1. CaPS3, neutral vacancy on the P sublattice (V_{P}) in a sheet, 40-atom cell: r2SCAN+D3(BJ)-ATM (remark: doubtful) conduction band minimum below the vacuum level 3.84 eV
2. cesium tribromide (CsBr3) (space group Pnma), (010) surface plane, 9.8 Å film: HSE06 conduction band minimum below the vacuum level 3.46 eV
3. CaNiO3(11-20) slab (space group R-3c), 5.3 Å film: r2SCAN conduction band minimum below the vacuum level 5.80 eV
4. LaAgPb (space group P63mc), (11-20) surface, 4.9 Å film: r2SCAN+SOC conduction band minimum below the vacuum level 3.67 eV
5. InGa2P3 (space group C2/m), (100) surface, 6.0 Å film: PBEsol conduction band minimum below the vacuum level 3.95 eV
6. FrNa2SbS4(100) slab (space group I-42m), 7.3 Å film: PBEsol conduction band minimum below the vacuum level 3.65 eV
7. NaHgSe(010) slab (space group C2/m), 5.4 Å film: r2SCAN conduction band minimum below the vacuum level 2.78 eV
8. CaAuBiSe3 (space group P21/m), (010) surface, 8.1 Å film: HSEsol conduction band minimum below the vacuum level 3.73 eV